Formula; Symmetry; Theory; Volume [Å³ per atom]
tetragonal Ti₆CON; P4₂nm, No. 102; DFT-r2SCAN; 12.5